Calculated properties

Y₃Ru₂In intermetallic (P4/mmm), +2% biaxial strain in the (110) plane by HSE06 => mean density of states in a window of roughly ±0.2 eV centred on EF 0.431 states/eV per atom, energy relative to the unstrained structure 7.212 meV atom⁻¹, average in-plane stress (tensile positive) 2.495 GPa
Hf₂TiAg intermetallic (P4/mmm) by LDA => atomic volume 18.2 Å^3/atom
Br₂CsI₄In₂Y (P1), -1% uniaxial strain along [001] by PBEsol (remark: without LO-TO splitting) => highest Γ-point phonon frequency 175 1/cm
rock-salt CHf, +1.5% uniaxial strain along [110], other dimensions held by r²SCAN (remark: without LO-TO splitting) => highest Γ-point phonon frequency 422 1/cm
MnCo₂Ga₃ intermetallic (P4/mmm) by PBEsol => lattice constant a 2.770 angstrom, lattice parameter c 9.287 angstrom, mass per unit volume 8.900 g/cm³, average distance from each atom to its closest neighbor 2.477 angstrom, mean separation ⟨d⟩ between gallium and its 8 closest neighbors 2.497 angstrom
magnesium gold arsenide Mg₂AuAs (Fm3̄m) by HSE06 => atomic volume 18.6 Å^3/atom
ordered Hf₀.₅Zr₀.₅O₂ (Cmmm) by PBEsol (remark: without LO-TO splitting) => highest Γ-point phonon frequency 784 1/cm
In5As3S3 (Pmm2) by r2SCAN+D4 => average electron effective mass 0.10 m_e
Rb3KS2 (P-4m2) by PET-OMat-S (machine-learned potential) => atomic volume 38.8 Å^3/atom
Hg3Al3S3I2Br (P31m) by SOGGA => compression modulus 19 GPa
CHfNTi (P2/m) by PBEsol => compression modulus 269 GPa
BiIS (C2/m) by r2SCAN+D3(BJ) => average nearest-neighbor distance at the 3-coordinate Bi site 2.687 angstrom